- Rh(111)/bcc Ta(110) CSL heterointerface containing Ru, energetically most stable site, one solute per 0.75 nm², matched 6:5 in surface cells, 19.5° rotated, Ta at -0.4% and -2.4% strain: r2SCAN (remark: an idealized interface, with no sites tried inside the Ta) nearest Rh neighbour distance from the Ru solute 2.64 Å, net Bader charge of the Ru solute 0.23 e, V$_{Vor}$(Ru solute) 13.6 Å³